| Compound | Symmetry | Case | Functional | Remark | Result |
|---|---|---|---|---|---|
| monoclinic AgCuZnBr4 | Pc, No. 7 | - | DFT-PBEsol | - | theoretical density 4.95 g/cm^3 |
| ZrO2: monoclinic ZrO2 with 1 Cl, 1 Nb and 1 O added, and 1 Zr removed, structure f77653 | - | - | PBEsol | - | total energy change from the initial state 0.01 eV |
| SiO2: α-quartz with 1 O and 3 H added, and 1 Si removed, structure 41a4f3 | - | - | PBEsol | - | total energy change from the initial state -11.55 eV |
| Na4BaO3 | R3 | - | DFT-r2SCAN | - | formation energy from the elements -1.65 eV atom⁻¹ |
| CsAuH2 | P4/mmm | - | DFT-r2SCAN | - | mean atomic volume 23.4 Å³ per atom |
| hexagonal YPt2Sn | P63/mmc, No. 194 | - | DFT-PBEsol | - | theoretical density 12.58 g/cm^3; density of states at the Fermi level 0.47 per eV per atom |
| MnFeCo4Ge2 | R-3m | - | DFT-r2SCAN | - | formation energy from the elements -0.26 eV atom⁻¹ |
| tetragonal LaPt3 | I41/amd, No. 141 | interstitial H | DFT-r2SCAN | - | H binding energy (one added atom) -0.07 eV; ΔV_rel(H_i) 2.9 Å^3; net cell magnetic moment change ΔM for one added H atom 0.00 μ_B |
| HfO2: the (−111) surface of monoclinic HfO2 with 3 F and 3 H added, structure e55a5e | - | - | PBEsol | - | total energy change from the initial state -0.36 eV |
| orthorhombic BaCaSn | Pnma, No. 62 | - | DFT-r2SCAN | - | mean atomic volume 38.1 Å³ per atom |
| orthorhombic LuCdO(BO3) | Pnma, No. 62 | - | DFT-r2SCAN | - | theoretical density 7.03 g/cm^3; energy above the lowest-energy combination of other phases 20 meV per atom; cohesive energy 6.00 eV atom⁻¹ |
| CdTe containing 10^18 As atoms/cm³, grown at 420 °C and anion richness 0.2 (0 = anion-poor, 1 = anion-rich) | - | - | r2SCAN | in holes, at the solubility limit | log10 of the doping limit per cubic centimeter 18.69 |